DFT results

r²SCAN+SOC gives InGaSe2 in P4/nbm (remark: doubtful: it includes the strain energy of another functional's geometry) a mixing enthalpy with respect to I4/mcm InSe and I4/mcm GaSe of 18.05 meV/atom.